We ran r²SCAN+U on Na3MnScO3F2 [P3m1] and found that its net magnetization μ₀M with unconstrained spin directions is 0.00 T and its net magnetisation per magnetic atom with non-collinear spins allowed is 0.00 Bohr magnetons.